Formula & System & Method & Remark & Result \\
\hline
low-density a-InGaZnO$_4$ model with ρ = 5.24 g·cm⁻³ & Ga atom (bonded to 5 O; 3.87 Å from the defect) at an O vacancy with one H 2.5 Å away (charge -1; as H on metal; the missing O was bonded to 2 In and 2 Zn; the metals nearest to the vacant site are In at 1.7 Å, Zn at 1.8 Å, In at 2.1 Å, Zn at 2.3 Å and Ga at 3.4 Å) & DFT-r2SCAN & such values missed their lab check; a learned potential made the glass; it may ionize in a larger cell; metals trap two of the electrons, and in HSE06 such forms are almost never as stable as charge +1 & quadrupole coupling C_Q of ⁷¹Ga -17.8 MHz; field-gradient asymmetry η 0.83 \\
amorphous Ga-Zn oxide (Ga:Zn = 1:1) & Ga atom (with a share of the trapped electrons; neighbours O at 1.86, 1.87 and 1.89 Å; nearest metal Ga at 2.58 Å; 2.88 Å from the defect) at interstitial H (charge -1; as a hydroxyl; nearest metals Zn at 2.6 Å, Ga at 2.6 Å, Zn at 2.7 Å, Zn at 2.8 Å and Ga at 2.9 Å) & HSE06 on r²SCAN geometries & such values missed their lab check; a learned potential made the glass; metals trap two of the electrons; the sign means little, as η is near 1 & quadrupole coupling C_Q of ⁷¹Ga 10.6 MHz; field-gradient asymmetry η 0.88 \\
amorphous indium gallium zinc oxide with an atomic ratio of In:Ga:Zn = 2:3:1 & Ga atom (with a share of the trapped electrons; neighbours O at 1.92, 1.92 and 1.93 Å; nearest metal Zn at 2.54 Å; 1.42 Å from the defect) at an O vacancy with one H 2.5 Å away (charge -1; as H on metal; the missing O was bonded to 2 Ga and 1 Zn; the metals nearest to the vacant site are Ga at 1.4 Å, Zn at 1.6 Å, Ga at 2.9 Å, Ga at 3.4 Å and Zn at 3.4 Å) & LAK on r²SCAN geometries & such values missed their lab check; a learned potential made the glass; metals trap two of the electrons, and in HSE06 such forms are almost never as stable as charge +1 & quadrupole coupling C_Q of ⁷¹Ga -29.8 MHz; field-gradient asymmetry η 0.59 \\
amorphous Ga-Zn oxide (Ga:Zn = 2:1) & Ga atom (bonded to 4 O at 1.81 to 1.94 Å), defect-free, quenched sample 4 & DFT-r2SCAN & such values missed their lab check; a learned potential made the glass & quadrupole coupling C_Q of ⁷¹Ga 23.1 MHz; field-gradient asymmetry η 0.39 \\
amorphous oxide of Ga and Zn in the atomic ratio 5:1 & Ga atom (bonded to 4 O; 3.02 Å from the defect) at interstitial H (charge +1; as a hydroxyl; nearest metals Ga at 2.4 Å, Ga at 2.4 Å, Ga at 2.8 Å, Zn at 2.9 Å and Ga at 3.0 Å) & HSE06 on r²SCAN geometries & such values missed their lab check; a learned potential made the glass & quadrupole coupling C_Q of ⁷¹Ga -9.3 MHz \\
amorphous oxide of In and Ga in the atomic ratio 1:5 & Ga atom (bonded to 4 O; 3.03 Å from the defect) at an O vacancy holding two H (charge +2; as one H on metal and a hydroxyl; the missing O was bonded to 1 In and 2 Ga; nearest metals Ga at 1.8 Å, Ga at 1.9 Å, In at 2.3 Å, Ga at 3.1 Å and Ga at 3.3 Å) & LAK on r²SCAN geometries & such values missed their lab check; a learned potential made the glass; the sign means little, as η is near 1 & quadrupole coupling C_Q of ⁷¹Ga -18.2 MHz \\
amorphous oxide of In and Ga in the atomic ratio 3:1 & Ga atom (bonded to 5 O; 2.48 Å from the defect) at interstitial H (charge +1; as a hydroxyl; nearest metals Ga at 2.5 Å, In at 2.6 Å, In at 2.9 Å, In at 3.0 Å and In at 3.1 Å) & HSE06 on r²SCAN geometries & such values missed their lab check; a learned potential made the glass & quadrupole coupling C_Q of ⁷¹Ga 19.0 MHz \\
amorphous oxide of In and Ga in the atomic ratio 1:2 & Ga atom (bonded to 4 O; 3.72 Å from the defect) at an O vacancy holding one H (charge +1; as H on metal; the missing O was bonded to 2 In and 1 Ga; nearest metals Ga at 1.7 Å, In at 2.1 Å, In at 2.3 Å, Ga at 3.4 Å and Ga at 3.5 Å) & LAK on r²SCAN geometries & such values missed their lab check; a learned potential made the glass & quadrupole coupling C_Q of ⁷¹Ga 21.8 MHz \\
amorphous In-Ga-Zn oxide (In:Ga:Zn = 1:2:1) & Ga atom (bonded to 5 O; 2.96 Å from the defect) at an O vacancy holding two H (charge 0; as two H on metals; the missing O was bonded to 2 In, 1 Ga and 1 Zn; nearest metals Zn at 2.1 Å, In at 2.2 Å, Ga at 2.3 Å, In at 2.4 Å and In at 3.3 Å) & DFT-r2SCAN & such values missed their lab check; a learned potential made the glass; the sign means little, as η is near 1 & quadrupole coupling C_Q of ⁷¹Ga 14.1 MHz; field-gradient asymmetry η 0.95 \\
amorphous indium gallium zinc oxide with an atomic ratio of In:Ga:Zn = 1:3:6 & Ga atom (bonded to 4 O; to 5 O without the defect; 2.38 Å from the defect) at an O vacancy (charge 0; the missing O was bonded to 1 In, 1 Ga and 2 Zn; nearest metals Zn at 1.6 Å, Zn at 1.7 Å, In at 2.2 Å, Ga at 2.4 Å and Zn at 2.8 Å) & DFT-r2SCAN & such values missed their lab check; a learned potential made the glass & quadrupole coupling C_Q of ⁷¹Ga 33.0 MHz; field-gradient asymmetry η 0.14 \\
am-Ga$_2$O$_3$ & Ga atom (bonded to 4 O at 1.85 to 1.87 Å), defect-free, melt-quenched sample 6 & HSE06 on r²SCAN geometries & such values missed their lab check; a learned potential made the glass; the sign means little, as η is near 1 & quadrupole coupling C_Q of ⁷¹Ga -18.9 MHz \\
amorphous In-Ga-Zn oxide (In:Ga:Zn = 2:1:3) & Ga atom (bonded to 4 O; to 5 O without the defect; 2.61 Å from the defect) at interstitial H (charge -1; as a hydroxyl; nearest metals Zn at 2.4 Å, Ga at 2.5 Å, Ga at 2.5 Å, Ga at 2.6 Å and Zn at 3.3 Å) & HSE06 on r²SCAN geometries & such values missed their lab check; a learned potential made the glass; metals trap two of the electrons, and in HSE06 such forms are almost never as stable as charge +1; includes a lasting rearrangement of the glass & quadrupole coupling C_Q of ⁷¹Ga -12.1 MHz \\
amorphous oxide of In and Ga in the atomic ratio 1:1 & Ga atom (bonded to 4 O at 1.81 to 1.88 Å) (the lower in coupling of 2 such), defect-free, melt-quenched sample 7 & DFT-r2SCAN & such values missed their lab check; a learned potential made the glass & quadrupole coupling C_Q of ⁷¹Ga 15.5 MHz; field-gradient asymmetry η 0.74 \\
amorphous Ga-Zn oxide (Ga:Zn = 1:2) & Ga atom (bonded to 4 O; 3.93 Å from the defect) at interstitial H (charge -1; as H on metal; nearest metals Ga at 1.7 Å, Zn at 1.7 Å, Ga at 2.6 Å, Zn at 2.9 Å and Zn at 3.3 Å) & DFT-r2SCAN & such values missed their lab check; a learned potential made the glass; usually not the lowest form at this charge & quadrupole coupling C_Q of ⁷¹Ga 18.1 MHz; field-gradient asymmetry η 0.71 \\
amorphous indium gallium zinc oxide with an atomic ratio of In:Ga:Zn = 1:4:1 & Ga atom (bonded to 4 O; to 5 O without the defect; 3.75 Å from the defect) at an O vacancy holding one H (charge -1; as H on metal; the missing O was bonded to 2 Ga and 1 Zn; nearest metals Ga at 1.3 Å, Ga at 1.7 Å, Zn at 2.1 Å, Ga at 3.0 Å and Ga at 3.5 Å) & LAK on r²SCAN geometries & such values missed their lab check; a learned potential made the glass; metals trap two of the electrons, and in HSE06 such forms are almost never as stable as charge +1 & quadrupole coupling C_Q of ⁷¹Ga 20.2 MHz \\
amorphous indium gallium zinc oxide with an atomic ratio of In:Ga:Zn = 2:1:2 & Ga atom (bonded to 4 O; 1.58 Å from the defect) at an O vacancy (charge +2; the missing O was bonded to 2 In, 1 Ga and 1 Zn; nearest metals Ga at 1.6 Å, Zn at 2.1 Å, In at 2.6 Å, In at 2.8 Å and Zn at 3.4 Å) & LAK on r²SCAN geometries & such values missed their lab check; a learned potential made the glass & quadrupole coupling C_Q of ⁷¹Ga 25.0 MHz \\
amorphous oxide of In and Ga in the atomic ratio 2:1 & Ga atom (bonded to 4 O; 3.43 Å from the defect) at interstitial H (charge +1; as a hydroxyl; nearest metals Ga at 2.4 Å, Ga at 2.4 Å, Ga at 2.4 Å, In at 2.8 Å and In at 2.9 Å) & HSE06 on r²SCAN geometries & such values missed their lab check; a learned potential made the glass & quadrupole coupling C_Q of ⁷¹Ga 15.1 MHz \\
amorphous indium gallium zinc oxide with an atomic ratio of In:Ga:Zn = 3:2:1 & Ga atom (bonded to 4 O at 1.80 to 1.89 Å), defect-free, melt-quenched sample 5 & DFT-r2SCAN & such values missed their lab check; a learned potential made the glass; the sign means little, as η is near 1 & quadrupole coupling C_Q of ⁷¹Ga 22.0 MHz; field-gradient asymmetry η 0.99 \\